non-crystalline Ga-Zn oxide of metal composition Ga:Zn = 1:2, Zn atom (bonded to 4 O; 2.69 Å from the defect) at interstitial H (charge +1; as a hydroxyl; nearest metals Ga at 2.5 Å, Zn at 2.6 Å, Zn at 2.7 Å, Ga at 2.8 Å and Zn at 3.0 Å) / r²SCAN (remark: such values missed their lab check; a learned potential made the glass; includes a lasting rearrangement of the glass) / ⁶⁷Zn quadrupole coupling C_Q (eQV_zz/h): 18.6 MHz / quadrupole asymmetry parameter η: 0.46
amorphous Ga-Zn oxide (Ga:Zn = 1:5), Zn atom (bonded to 4 O; 3.78 Å from the defect) at an O vacancy (charge +2; the missing O was bonded to 1 Ga and 3 Zn; nearest metals Zn at 1.8 Å, Zn at 2.1 Å, Zn at 2.3 Å, Ga at 2.5 Å and Zn at 3.2 Å) / r²SCAN (remark: such values missed their lab check; a learned potential made the glass) / ⁶⁷Zn quadrupole coupling C_Q (eQV_zz/h): 10.2 MHz / quadrupole asymmetry parameter η: 0.50
non-crystalline In-Zn oxide of metal composition In:Zn = 1:5, Zn atom (bonded to 5 O; to 4 O without the defect; 3.71 Å from the defect) at an O vacancy holding one H (charge -1; as H on metal; the missing O was bonded to 2 In and 1 Zn; nearest metals In at 1.7 Å, Zn at 1.8 Å, In at 2.6 Å, Zn at 2.8 Å and In at 3.0 Å) / HSE06 on r²SCAN geometries (remark: such values missed their lab check; a learned potential made the glass; it may ionize in a larger cell; metals trap two of the electrons, and in HSE06 such forms are almost never as stable as charge +1) / ⁶⁷Zn quadrupole coupling C_Q (eQV_zz/h): -12.4 MHz
a-In–Ga–Zn–O with cation ratio In:Ga:Zn = 1:3:6, Zn atom (bonded to 4 O; 3.76 Å from the defect) at an O vacancy (charge 0; the missing O was bonded to 1 Ga and 3 Zn; nearest metals Zn at 1.5 Å, Ga at 2.2 Å, Zn at 2.4 Å, Zn at 2.6 Å and Ga at 3.1 Å) / HSE06 on r²SCAN geometries (remark: such values missed their lab check; a learned potential made the glass; it may ionize in a larger cell) / ⁶⁷Zn quadrupole coupling C_Q (eQV_zz/h): 22.0 MHz
non-crystalline In-Zn oxide of metal composition In:Zn = 5:1, Zn atom (bonded to 4 O; 3.84 Å from the defect) at an O vacancy (charge 0; the missing O was bonded to 3 In and 1 Zn; nearest metals In at 2.1 Å, Zn at 2.1 Å, In at 2.1 Å, In at 2.4 Å and In at 3.8 Å) / HSE06 on r²SCAN geometries (remark: such values missed their lab check; a learned potential made the glass; it may ionize in a larger cell) / ⁶⁷Zn quadrupole coupling C_Q (eQV_zz/h): -22.9 MHz
non-crystalline In-Zn oxide of metal composition In:Zn = 1:3, Zn atom (bonded to 4 O; 3.53 Å from the defect) at an O vacancy holding one H (charge +1; as H on metal; the missing O was bonded to 1 In and 3 Zn; nearest metals Zn at 2.0 Å, Zn at 2.1 Å, In at 2.4 Å, Zn at 2.8 Å and Zn at 3.4 Å) / r²SCAN (remark: such values missed their lab check; a learned potential made the glass) / ⁶⁷Zn quadrupole coupling C_Q (eQV_zz/h): 16.3 MHz / quadrupole asymmetry parameter η: 0.86
a-In–Ga–Zn–O with cation ratio In:Ga:Zn = 2:1:3, Zn atom (bonded to 4 O; to 5 O without the defect; 2.13 Å from the defect) at interstitial H (charge -1; as a hydroxyl; nearest metals Zn at 2.1 Å, Zn at 2.3 Å, Zn at 2.4 Å, In at 2.5 Å and In at 2.7 Å) / r²SCAN (remark: such values missed their lab check; a learned potential made the glass; the structure isn't a minimum in HSE06; metals trap two of the electrons, and in HSE06 such forms are almost never as stable as charge +1; includes a lasting rearrangement of the glass) / ⁶⁷Zn quadrupole coupling C_Q (eQV_zz/h): -19.2 MHz / quadrupole asymmetry parameter η: 0.80
non-crystalline In-Zn oxide of metal composition In:Zn = 1:1, Zn atom (bonded to 4 O; 3.26 Å from the defect) at interstitial H (charge -1; as a hydroxyl; nearest metals In at 2.2 Å, Zn at 2.3 Å, Zn at 2.3 Å, Zn at 2.5 Å and Zn at 2.8 Å) / r²SCAN (remark: such values missed their lab check; a learned potential made the glass; it may ionize in a larger cell; metals trap two of the electrons, and in HSE06 such forms are almost never as stable as charge +1) / ⁶⁷Zn quadrupole coupling C_Q (eQV_zz/h): 22.0 MHz / quadrupole asymmetry parameter η: 0.86
a-In–Ga–Zn–O with cation ratio In:Ga:Zn = 1:1:2, Zn atom (bonded to 5 O at 1.92 to 2.33 Å), defect-free, quenched sample 8 / HSE06 on r²SCAN geometries (remark: such values missed their lab check; a learned potential made the glass) / ⁶⁷Zn quadrupole coupling C_Q (eQV_zz/h): 23.4 MHz
amorphous Ga-Zn oxide (Ga:Zn = 1:1), Zn atom (bonded to 5 O at 1.96 to 2.21 Å), defect-free, quenched sample 8 / HSE06 on r²SCAN geometries (remark: such values missed their lab check; a learned potential made the glass) / ⁶⁷Zn quadrupole coupling C_Q (eQV_zz/h): -24.5 MHz
a-In–Ga–Zn–O with cation ratio In:Ga:Zn = 1:2:1, Zn atom (bonded to 5 O at 1.93 to 2.48 Å), defect-free, quenched sample 6 / r²SCAN (remark: such values missed their lab check; a learned potential made the glass) / ⁶⁷Zn quadrupole coupling C_Q (eQV_zz/h): -14.2 MHz / quadrupole asymmetry parameter η: 0.53
non-crystalline In-Zn oxide of metal composition In:Zn = 1:2, Zn atom (bonded to 4 O; 2.99 Å from the defect) at interstitial H (charge +1; as a hydroxyl; nearest metals Zn at 2.4 Å, Zn at 2.5 Å, Zn at 2.5 Å, In at 2.6 Å and Zn at 2.6 Å) / LAK on r²SCAN geometries (remark: such values missed their lab check; a learned potential made the glass; the sign means little, as η is near 1) / ⁶⁷Zn quadrupole coupling C_Q (eQV_zz/h): -14.6 MHz